DFT results

With GGA-PBEsol, we obtain for FH$_{5}$Rb$_{2}$Si (I4mm) a mean atomic volume of 14.8 Å^3/atom.

Calculations on Co$_{8}$MoNb$_{2}$Ta (P3m1) (at 10 gigapascals) with HSE06 (remark: doubtful) yield a net magnetic moment μ of 1.49 μB/atom.

Calculations on CdPb2SnS4 (C2/m) with PET-OMat-S (machine-learned potential) yield a formation energy per atom of -0.49 eV atom⁻¹.

Calculations on Hf7Mo (P4/mmm) with GGA-PBEsol yield a N(E) within ~0.2 eV of E$_{F}$ of 1.476 states/eV per atom, a VRH shear modulus G of 40.73 GPa, a Hill-averaged Young's modulus of 109.2 GPa, a C11 of 183.2 GPa, a C12 of 78.52 GPa and a C13 of 94.58 GPa.

Calculations on BeCd$_{6}$S$_{7}$ (R3) with GGA-PBEsol yield a bulk modulus B of 66 GPa.

With PET-OMat-S (machine-learned potential), we obtain for AuNb$_{3}$ (Pm-3n) (+1.5% uniaxial deformation along [001], cell otherwise fixed) an E(ε) − E(0) of 3.349 meV per atom and an axial stress under uniaxial loading (tensile positive) of 3.942 GPa.

With HSE06+D3, we obtain for Be$_{2}$Cl$_{3}$I (Cm) a calculated E$_{g}$^dir of 6.579 eV.

Calculations on Li$_{5}$O$_{4}$Ru (C2/m) with LDA yield a highest spin magnetic moment among all atomic sites of 2.044 μ_B.

Calculations on CaF$_{6}$LuNa (P3) with r²SCAN yield a mean atomic volume of 11.8 Å^3/atom.

Calculations on Pb2ScBiO6 (Fm-3m) with TM yield a formation energy per atom of -1.72 eV atom⁻¹.

With AM05, we obtain for CdCu$_{2}$GeTe$_{4}$ (C2) a calculated VBM–CBM gap of 0.00 eV.

With PET-OMat-S (machine-learned potential), we obtain for Nb$_{3}$W$_{2}$ (C2/m) a bulk modulus B of 214 GPa.